Computed values

Task: estimate the a photovoltaic cell's simulation (drift-diffusion, with HSE06's gap and AMSET on r2SCAN's bands) result for PbTiO3 (R-3).
Answer: PCE under the lamp 0 %

Task: estimate the a photovoltaic cell's simulation (drift-diffusion from r2SCAN+rVV10 and HSE06, with an input set by hand) result for RuSi4P4 (P1) (light: lamp, lifetime: 1, gap: HSE06, bands: semilocal, shift: -0.32) (remark: with an input set by hand).
Answer: PCE under the lamp 9.8 %, open-circuit voltage under lamp illumination 0.82 V, short-circuit current per unit incident power under lamp illumination 155 mA/W and J–V curve fill factor under lamp irradiation 77 %

Task: estimate the a photovoltaic cell's simulation (drift-diffusion, with HSE06's gap and AMSET on r2SCAN's bands) result for Sc2Se2S (C2/m).
Answer: PCE under the lamp 1.35 %, J–V curve fill factor under lamp irradiation 65 %, short-circuit current per unit incident power under lamp illumination 51 mA/W and open-circuit voltage under lamp illumination 0.40 V

Q: What does a photovoltaic cell's simulation (drift-diffusion, with HSE06's gap and AMSET on r2SCAN's bands) give for AlCdAsSe (R3m)?
A: The PCE under the lamp is 26.59 %, the J–V curve fill factor under lamp irradiation is 79 %, the short-circuit current per unit incident power under lamp illumination is 365 mA/W and the open-circuit voltage under lamp illumination is 0.93 V.

Task: estimate the a photovoltaic cell's simulation (drift-diffusion, with HSE06's gap and AMSET on r2SCAN's bands) result for LaSiTe3 (R-3) (light: lamp, lifetime: 1, gap: HSE06, bands: semilocal).
Answer: PCE under the lamp 16.5 %, open-circuit voltage under lamp illumination 0.54 V, short-circuit current per unit incident power under lamp illumination 426 mA/W and J–V curve fill factor under lamp irradiation 71 %